According to HSE, velikite (Cu2HgSnS4) (remark: doubtful: it includes the strain energy of another functional's geometry) has a formation energy per atom of -0.4 eV atom⁻¹. According to PET-OMAD-S+D3(BJ) (machine-learned potential), Mg2CdSe3 (space group Cc) has a formation energy per atom of -0.9 eV atom⁻¹.